Simulation summary

| Formula | Symmetry | Theory | Electrons per atom (filled shells, Hg 5d) | Band centre from the valence band top (filled shells, Hg 5d) [eV] | Electrons per atom (filled shells, Cd 4d) | Band centre from the valence band top (filled shells, Cd 4d) [eV] | Electrons per atom (filled shells, Te 5s) | Band centre from the valence band top (filled shells, Te 5s) [eV] |
|---|---|---|---|---|---|---|---|---|
| ordered Hg0.5Cd0.5Te | P3m1 | r2SCAN+rVV10 | 10 | -6.87 | 10 | -8.58 | 1.9 | -11.14 |